DFT results

[r2SCAN+rVV10//rev-vdW-DF2] CN adsorbed on Co/Si-terminated CoSi2(110), A = 1.21 nm² (remark: not checked against measurements): mean formation energy per adsorbate (0.8 per nm², against CH4(g), NH3(g) and H2(g)) = 2.47 eV, mean formation energy per adsorbate (3.3 per nm², against CH4(g), NH3(g) and H2(g)) = 2.57 eV, mean formation energy per adsorbate (4.9 per nm², against CH4(g), NH3(g) and H2(g)) = 2.54 eV, mean formation energy per adsorbate (6.6 per nm², against CH4(g), NH3(g) and H2(g)) = 2.65 eV, mean formation energy per adsorbate (8.2 per nm², against CH4(g), NH3(g) and H2(g)) = 2.78 eV, mean formation energy per adsorbate (9.9 per nm², against CH4(g), NH3(g) and H2(g)) = 2.96 eV
[transition-state theory on HSE06-D3(BJ)//r2SCAN+rVV10] NH2/OH/NH-terminated amorphous Si2N2O (1.7, 3.4 and 3.4 groups/nm², respectively), reaction Ru(tmm)(CO)3 → Ru(tmm)(CO)2* + CO (Ru(tmm)(CO)3 = tricarbonyl(trimethylenemethane)ruthenium) at a full inhibitor layer of (dimethylamino)trimethylsilane (bound by SiMe3(NMe2) + H* → SiC3H9* + C2H7N; 2.5 per nm²), 1.18 nm² surface unit cell, gas-phase pressure of 10 Pa (remark: not checked against measurements; a spectator ligand has slipped on or left its metal; its edge-sharing tetrahedra may be unusually reactive; one patch of a glass that a learned potential made; the slab has a lower form; with estimated vibrations): Arrhenius activation energy of desorption of the gaseous product (250 °C) = 0.11 eV, log10 of the rate constant of desorption of the gaseous product in s⁻¹ (250 °C) = 12.3
[HSE06 on r2SCAN geometries] amorphous indium gallium oxide with an atomic In:Ga ratio of 3:1, O atom (bonded to 3 Ga; 2.94 Å from the defect) at an O vacancy holding one H (charge +1; as H on metal; the missing O was bonded to 1 In and 2 Ga; nearest metals Ga at 2.1 Å, In at 2.3 Å, Ga at 2.7 Å, Ga at 3.3 Å and In at 3.5 Å) (remark: such values missed their lab check; a learned potential made the glass): quadrupole coupling C_Q of ¹⁷O = 4.60 MHz
[ωB97M-V//r2SCAN+rVV10 with a CCSD(T) cluster correction] amorphous SiO2 surface bearing 4.1 OH per square nanometre, etch step (*O)SiF3 + HF(g) + HF(g) → *OH + HF(g) + SiF4(g) (HF breaking the last Si-O back bond, with a second HF as the proton's relay; once the site has reacted with 2 HF), starting geometry around one Si atom: Si-F bonds of 1.56, 1.57 and 1.57 Å, Si-O bond of 1.60 Å, in a cell of 1.45 nm² (remark: not checked against measurements; a better way to the gas may need less; one patch of a glass that a learned potential made; one site of one small amorphous model; the surface is metastable, as it has a lower form): desorption energy of both gaseous products = 0.72 eV
[rev-vdW-DF2] 5-layer stack of MoS2 in AbA BcB AbA BaB CbC stacking, atomic planes listed from the bottom, A/B/C for anions and a/b/c for cations (remark: not checked against measurements): mean electrostatic potential at layer 2's atoms minus layer 1's (from the bottom) = -51.2 mV, mean electrostatic potential at layer 3's atoms minus layer 2's (from the bottom) = 60.0 mV, mean electrostatic potential at layer 4's atoms minus layer 3's (from the bottom) = 1.3 mV, mean electrostatic potential at layer 5's atoms minus layer 4's (from the bottom) = 53.0 mV
[r2SCAN ΔSCF on r2SCAN+rVV10 geometries] bare, unpassivated (10-10) AlN, Ti atom (bonded to 4 Cl, and to 2 N of the surface) of intact adsorbed TiCl4, coverage 1.08 × 10¹⁴ cm⁻² (remark: not checked against measurements; partly dissociated, with a bond stretched by over 18%; less sure, as electrons probably drifted into a level that the hole pulls down; less sure for a transition metal in a compound): core-level Ti 2p3/2 binding-energy shift (relative to Ti bonded to 4 Cl in gaseous TiCl4) = -2.73 eV, final-state (screening) part of the Ti 2p3/2 shift (relative to Ti bonded to 4 Cl in gaseous TiCl4) = -2.30 eV
[HSE06 on r2SCAN geometries] ZnO (P63mc) with Sb on 2.08% of the Zn sites (8.8×10²⁰ cm⁻³), periodic array of neutral dopants, at the undoped r2SCAN lattice, site symmetry 3m, no spin-orbit coupling (remark: not checked against measurements; another form is close in energy, and other methods may prefer it): Fermi level above the conduction band edge = 0.809 eV
[rev-vdW-DF2] one I atom in Ti(0001) (substitutional site, top surface layer), I displaced from the lattice site after relaxation (remark: magnetic, but relaxed without spin; metastable, as a structure with a displaced host atom lies lower): height of I above the clean surface's top atoms = 1.32 Å, displacement of I from the lattice site = 1.32 Å, distance from I to the nearest Ti = 3.21 Å, Bader charge of I = -0.74 e, largest displacement of a host atom = 0.12 Å
[rev-vdW-DF2] the reaction PtCl2(CO)2* + Si* → PtCl(CO)2* + SiCl* on Si-terminated PtSi(011) (axes b < a < c) (remark: this method puts whole depositions too far uphill; a pose with a barely broken bond is lower; a bond is so stretched that an adsorbate may be little more than its pieces): reaction energy (each species adsorbed separately) = -0.99 eV
[rev-vdW-DF2] the reaction MoO2I* → MoO2* + I* on Si-terminated tetragonal MoSi2(112) (remark: this method puts whole depositions too far uphill; the surface itself rearranges): reaction energy (each species adsorbed separately) = -0.09 eV
[B2GP-PLYP-D3(BJ)//ωB97X-D3(BJ)] gas-phase dissociative ionization e⁻ + AlMeCl → AlCl + CH3⁺ + 2 e⁻ (remark: not checked against measurements): thermochemical threshold energy at 0 K = 11.21 eV
[BEEF-vdW on rescaled rev-vdW-DF2 geometries] Zr_Al defect 2.5 Å beneath the Al/Sc-terminated (111) surface of Al3Sc (remark: the same calculation in rev-vdW-DF2 missed its lab check on pure metals): substitution energy (Zr taken from solid Zr, Al returned to solid Al) = 0.93 eV, segregation energy (from the like site 4.9 Å deep, negative if this site is favored) = -0.18 eV